DFT results

According to r2SCAN+rVV10, the (100) surface of Sn2GeS3 (Pnma) (against: TiO2) has a semilocal ionization energy of 4.78 eV and an EA (semi-local DFT) of 3.77 eV.